Calculated properties

Within r2SCAN on HSE06 geometries, the Li–Y complex (Li(i)–Y(Hf)) in monoclinic HfO2 (charge +1, spin 1/2, about C1 symmetry, nucleus: Y with 7 O at 2.16 to 2.35 Å, part of the defect, 2.28 Å from the atom with the most spin) (remark: a lower, rearranged state exists; the isotropic part lacks core polarization) is found to have an isotropic ⁸⁹Y hyperfine coupling a of 3.61 MHz and an axial ⁸⁹Y hyperfine coupling b (A∥ = a + 2b) of -0.22 MHz.

A Ga atom (bonded to 4 O; 2.08 Å from the defect) at an O vacancy (charge +2; the missing O was bonded to 2 In and 2 Ga; nearest metals In at 1.8 Å, Ga at 2.1 Å, In at 2.2 Å, Ga at 2.6 Å and Ga at 3.4 Å) in amorphous In-Ga oxide (In:Ga = 2:1) was studied in r2SCAN (remark: such values missed their lab check; a learned potential made the glass; includes a lasting rearrangement of the glass; the sign means little, as η is near 1), where its quadrupole coupling C_Q of ⁷¹Ga equals 21.2 MHz and its field-gradient asymmetry η equals 0.92.

An ordered monolayer of the thiol C6H5F9S (R-SH → RS* + H*, R = 1H,1H,2H,2H-perfluorohexyl, H* on a surface anion) on clean anatase TiO2(101) surface (3.45 molecules/nm², 2 per cell) was studied in rev-vdW-DF2 (remark: this kind of calculation missed its lab check; such tilts were far too large; protons moved, so the layer isn't quite the equation's product), where its mean tilt of the tails from the surface normal equals 35 degrees.

Within r2SCAN, an O atom (bonded to 1 In and 2 Ga; 2.75 Å from the defect) at an O vacancy (charge +2; the missing O was bonded to 1 In and 2 Ga; nearest metals Ga at 1.9 Å, In at 2.2 Å, Ga at 2.3 Å, Ga at 3.2 Å and Ga at 3.3 Å) in amorphous indium gallium oxide with an atomic In:Ga ratio of 1:5 (remark: not checked against measurements; a learned potential made the glass; without the cell's charged background, about 0.2 eV higher per unit of positive charge; with the core hole its sign may differ) is found to have an initial-state O 1s binding-energy shift (relative to its element's mean in the defect-free film) of 0.56 eV and an initial-state O 1s binding-energy shift (relative to the same atom without the defect) of 0.01 eV.

Within r2SCAN+rVV10//rev-vdW-DF2, the surface reaction SiH3N(CH3)2_ad → SiH2N(CH3)2_ad + H_ad on Si-terminated WSi2(112) (tetragonal phase) in the presence of 12.9 coadsorbed O per nm² (periodic surface cell of 1.24 square nanometres) (remark: the same calculation in rev-vdW-DF2 missed its lab check on clean surfaces' barriers; the surface itself rearranges; may include a further rebuilding of the surface) is found to have an activation barrier from the adsorbed reactant of 1.37 eV and an energy of the transition state less that on the clean surface, both relative to the gas of 0.75 eV.

Pd_5 cluster on the clean ZrN(100) surface (lowest in energy among the heaped or upright isomers) was studied in r2SCAN+rVV10 (remark: the program warned about an electronic state), where its shortest Pd-Pd distance within the cluster equals 2.67 Å, its shortest distance to a surface N atom equals 2.09 Å, its net Bader charge on the cluster equals -1.70 e, its net Hirshfeld spin moment on the cluster equals 0.0 μB and its adhesion energy against the free cluster frozen in this shape (positive if bound) equals 10.69 eV.

The ligand transfer F* + HCOOH → HCOO* + HF, which hands HCOO to a top Al atom (originally bonded to 2 O and 2 F) on amorphous Al2O3 with 7.2 F per nm² (1.11 nm² cell) was studied in ωB97M-V//r2SCAN+rVV10 (remark: not checked against measurements; one patch of a glass that a learned potential made; the surface is metastable, as it has a lower form), where its adsorption energy before reaction (negative if bound) equals -1.08 eV and its reaction energy (from the separated reactants to the separated products, in the surface's lowest form found) equals -0.29 eV.

A Zn atom (bonded to 4 O at 1.97 to 2.00 Å) in amorphous indium zinc oxide with an atomic In:Zn ratio of 1:2 (non-defective cell, melt-quench realization 5) was studied in LAK on r2SCAN geometries (remark: such values missed their lab check; a learned potential made the glass), where its quadrupole coupling C_Q of ⁶⁷Zn equals 17.0 MHz.

Zr randomly substituted for Ti in TiSi2 in #70 (mean over directions with stationary atoms, defect-to-lattice-site ratio 6.2:100, or 19% of the titanium positions) was studied in r2SCAN + Kubo-Greenwood on PBEsol geometries (remark: the extrapolation to zero broadening is over 20% unsure; unreliable and perhaps mostly an artifact, as the method gives even the perfect crystal a sizable resistivity), where its residual resistivity equals 3.4 μΩ cm and its residual resistivity per defect concentration equals 0.55 μΩ cm per % of sites.

Within PBEsol + Landauer transport, (011)-twinned MnP-type NiSi with Si replaced by Co at the twin boundary (3.01 solutes per nm² of boundary) (remark: the same calculation in r2SCAN missed its lab check on pure metals' clean boundaries; the solute hardly binds there; the solute's site lies off the boundary plane; what a magnetic solute adds depends strongly on the functional; may not be converged) is found to have a specific resistance of one spin channel alone (spin up) of 5.71 fΩ m² and a specific resistance of one spin channel alone (spin down) of 4.84 fΩ m².

Within r2SCAN, F on C's site next to a vacancy of C in 4H-SiC in P63mc (4H polytype, charge +2, C1 symmetry, atom: the defect's F, with 2 Si as neighbours) is found to have a single-atom (Einstein) wavenumber (stiffest axis, with all other atoms held) of 310 cm-1, a single-atom (Einstein) wavenumber (middle axis, with all other atoms held) of 272 cm-1, a single-atom (Einstein) wavenumber (softest axis, with all other atoms held) of 244 cm-1 and a single-atom (Einstein) wavenumber (stiffest axis, with all other atoms held, 96-site cell, one k-point) of 305 cm-1.

Within HSE06 on r2SCAN geometries, an In atom (bonded to 6 O; 2.97 Å from the defect) at an O vacancy holding one H (charge -1; as H on metal; the missing O was bonded to 3 Ga; nearest metals Ga at 2.0 Å, Ga at 2.0 Å, Ga at 2.6 Å, In at 3.2 Å and Ga at 3.3 Å) in amorphous indium gallium oxide with an atomic In:Ga ratio of 1:2 (remark: such values missed their lab check, which had only other elements; a learned potential made the glass; metals trap two of the electrons, and in HSE06 such forms are almost never as stable as charge +1) is found to have a quadrupole coupling C_Q of ¹¹⁵In of -369 MHz.